DFT results

| formula | space group | method | density of states within about 0.4 eV of the Fermi level [states/eV per atom] |
|---|---|---|---|
| Nb4Mo2Si3Ge | Immm | HISS | 0.441 |